Task: estimate the r2SCAN with HSE06 band edges result for the a-HfO2–HfTi interface (remark: a learned potential made the glass; doubtful).
Answer: hole barrier 4.305 eV

Q: What does r2SCAN+rVV10 with HSE06 band edges give for Cd(0001) on AlN(10−10) (wurtzite structure)?
A: The electron barrier is 2.75 eV.

Q: What does r²SCAN give for a TiSi2 contact on GaN(0001)?
A: The interface energy is 0.62 J/m².

Task: estimate the r²SCAN result for a Ru contact on BeTe(001).
Answer: interface energy 1.72 J/m²

Task: estimate the r2SCAN+rVV10 result for Pm-3m TaIr3(111) on R-3 ZnPdF6(01-12) (remark: this method failed a lab check: work of separation).
Answer: work of separation 3.01 J/m²

Task: estimate the r2SCAN+rVV10 result for MgAl2O4(111) on hexagonal GaN(11-20).
Answer: work of separation 1.96 J/m², shortest distance across 1.79 Å and interface dipole -1.84 eV

Task: estimate the r2SCAN+rVV10 result for Ir3Si4(100) on AlInAs2(001) [zincblende (100)] (remark: this method failed a lab check: work of separation).
Answer: work of separation 1.70 J/m²

Q: What does r²SCAN give for crystalline Ni3Al on amorphous Al2O3 with 4.5 O/nm² between them (remark: a learned potential made the glass)?
A: The work function of the parted electrode is 5.472 eV and the unrelaxed work of separation is 2.670 J/m².

Task: estimate the r2SCAN+rVV10 result for the Zn(0001)/Si-ended FeSi-structured CoSi(111) interface.
Answer: work of separation 2.40 J/m², work of adhesion (at most twice the metal's surface energy) 1.15 J/m², contact angle 0 degrees and spacing 1.46 Å

Task: estimate the r²SCAN result for the a-Al2O3–crystalline TaC interface, with 7 interfacial O atoms per nm² (remark: a learned potential made the glass; this method failed its lab check).
Answer: effective work function 4.188 eV

Task: estimate the r2SCAN with hybrid band edges result for amorphous B0.8Ta0.2O1.7 on GaN (remark: a learned potential made the glass; this method failed a lab check: barrier for electrons).
Answer: electron barrier 2.335 eV

Q: What does r2SCAN with HSE06 band edges give for an YIn contact on GaAs(001) (remark: this method failed its lab check)?
A: The electron barrier is 0.49 eV and the hole barrier is 0.74 eV.